Compound & Space group & System & Method & Remark & Result & lab value \\
\hline
Al3PAsSb & C2221 & - & HSE06 & - & calculated band gap 1.85 eV & - \\
Au$_{3}$Mg & I4/mmm, No. 139 & - & PBEsol & - & formation energy -0.41 eV per atom & - \\
MgSnF6 & Fm-3m & - & r2SCAN & - & calculated band gap 6.13 eV & - \\
rhombohedral perovskite potassium niobate & - & under uniaxial strain of +1.5% in the [1$\bar{1}$00] direction & r2SCAN & - & static relative permittivity 45.6 & unstrained KNbO3 (Amm2): static permittivity 1000 (single crystal, component paired with r42) \\
CoPt$_{8}$ & I4/mmm, No. 139 & (001) in-plane biaxial strain of +1.5% & PBEsol+SOC & - & average DOS within approximately ±0.2 eV of the Fermi level 1.439 states/eV per atom; highest spin magnetic moment among all atomic sites 2.069 μ_B; largest orbital moment magnitude on any atom 0.053 μ_B & - \\
Fe$_{2}$LaSi & R$\bar{3}$m, No. 166 & - & PBEsol+SOC & - & calculated band gap 0.00 eV & - \\
AlB2N3 & Cmc21 & - & optB88-vdW & - & calculated band gap 4.49 eV & - \\
Al$_{3}$CoIr$_{2}$ & P4/mmm, No. 123 & - & LDA & - & atomic volume 12.5 A^3/atom & - \\
HfWSi2C4 & P3m1 & - & r2SCAN & - & lattice constant a 3.207 Å; cell parameter along the c axis 11.02 Å; theoretical density 7.891 g/cm^3; avg. NN distance r$_{NN}$ 1.952 Å & - \\
NTiV & P4/nmm, No. 129 & - & PBEsol+DMFT & - & largest long-lived d-shell local moment in the paramagnetic state 0.168 μ_B; maximum short-time (τ = 0) d-shell moment 1.853 μ_B; quasiparticle mass renormalisation 1.262 & - \\
Cu$_{2}$S$_{2}$Se$_{2}$SiZn & Fmm2, No. 42 & at 6 GPa & r2SCAN & - & atomic volume 18.2 A^3/atom & - \\
MgNi2In & P63/mmc & - & PBEsol & - & average DOS within approximately ±0.2 eV of the Fermi level 0.608 states/eV per atom; modulus of rigidity (Hill average) 47.70 GPa; polycrystalline Young's modulus (Hill) 125.7 GPa; elastic stiffness coefficient c$_{11}$ 181.3 GPa; elastic stiffness coefficient c$_{12}$ 78.28 GPa; elastic stiffness coefficient c$_{13}$ 64.88 GPa & - \\
Sn3SSe2 & C2/c & - & PET-OMAD-S (machine-learned potential) & - & atomic volume 25.4 A^3/atom & - \\
AlB2-type ZrB2 & P6/mmm & +1% biaxial strain in the (10-10) plane & HSE06 & - & calculated band gap 0.00 eV & - \\
Fe3SnAl2 & P4/mmm & - & PBEsol & - & net magnetization 0.19 μB/atom & - \\
Cd$_{3}$HgMg$_{2}$S$_{6}$ & P3m1, No. 156 & - & HSE06 & - & calculated band gap 1.90 eV & - \\
Au$_{2}$Ca$_{4}$P$_{4}$PdPt & Imm2, No. 44 & - & HSE06 & - & B$_{0}$ 83 GPa & - \\
BaLaTe$_{2}$ & P4/mmm, No. 123 & - & PBEsol & without LO-TO splitting & ω$_{max}$(Γ) 150 cm⁻¹ & - \\
PSe$_{4}$Zn$_{2}$ & I$\bar{4}$2m, No. 121 & - & r2SCAN & doubtful & atomic volume 23.8 A^3/atom & - \\
KSrSCl & R3m & - & PBEsol & without LO-TO splitting & ω$_{max}$(Γ) 221 cm⁻¹ & - \\
HgLi$_{2}$GeS$_{2}$Te$_{2}$ & C2, monoclinic & - & MACE-MPA-0 (machine-learned potential) & - & B$_{0}$ 24 GPa & - \\
Pd3Au & I4/mmm & at 4 GPa & r2SCAN & - & average DOS within approximately ±0.2 eV of the Fermi level 1.473 states/eV per atom; avg. Fermi velocity v$_{F}$ 2.523 10⁵ m/s & - \\
B$_{2}$CaO$_{6}$Si & R$\bar{3}$, No. 148 & ε$_{biax}$ = +2% in the (11$\bar{2}$0) plane, all other strains zero & PBEsol & - & softest optical mode frequency at q = 0 (negative if unstable) 166.0 cm⁻¹; direction-averaged optical dielectric constant 3.164; orientationally averaged refractive index in the long-wavelength limit 1.779 & - \\
BiGaO$_{6}$S & P312, No. 149 & - & r2SCAN & doubtful: two programs disagree under PBEsol & static relative permittivity 39.5 & - \\
Al$_{5}$GaP$_{6}$ & Pmm2, No. 25 & - & PET-OMAD-S (machine-learned potential) & - & B$_{0}$ 82 GPa & - \\
CsLaPbF6 & P3 & - & PBEsol & - & B$_{0}$ 53 GPa & - \\
barium orthogermanate & I4/mmm, No. 139 & - & HSE06 & without LO-TO splitting & ω$_{max}$(Γ) 547 cm⁻¹ & - \\
BaLa & P$\bar{6}$m2, No. 187 & - & HSEsol & - & calculated band gap 0.00 eV & - \\
PtS$_{6}$Sn$_{2}$ & P$\bar{3}$1m, No. 162 & - & r2SCAN & doubtful & directional harmonic mean hole mass ⟨1/m$_{h}$*⟩⁻¹ 1.351 m₀ & - \\
AlFLi$_{2}$O$_{2}$ & P$\bar{3}$m1, No. 164 & - & PBEsol & - & orientationally averaged refractive index in the long-wavelength limit 1.659; Δn (n$_{e}$ − n$_{o}$) -0.061 & - \\
S$_{3}$SeTi$_{2}$ & C2/m, No. 12 & keeping the Zr$_{2}$S$_{3}$Se lattice & r2SCAN+D3(BJ) & without LO-TO splitting & ω$_{max}$(Γ) 338 cm⁻¹ & - \\
moissanite-6H (silicon carbide) & - & - & HSE06 & - & calculated band gap 2.92 eV & band gap 2.86 eV (6H, 300 K) \\